Computed values

r²SCAN with HSE06 band edges run on Tm2Ti2O7 (Fd-3m), O vacancy, site 48f at 0.42 0.12 0.12 (remark: further charges may be stable) finished: 0–0 transition energy for hole capture starting from charge state 0 = 3.45 eV, relaxation energy for hole capture in charge state 0 = 0.97 eV, average vibrational quantum for hole capture by a center of charge 0 = 56 meV, classical activation energy for non-radiative capture of a hole by the defect with charge 0 = 1.58 eV, PL band maximum ħω_max for radiative capture of a VBM hole in charge state 0 = 2.48 eV, emission linewidth at 300 K for hole capture by the 0 charge state = 0.62 eV
r2SCAN meta-GGA run on La2Pt3Ge (Pmm2), (0 0 1) slab, Pt termination above Ge and, on the other side, La termination above Pt finished: mean surface energy γ = 1.36 J/m2, half the trace of the mean surface stress tensor (tensile positive) = 0.1 N/m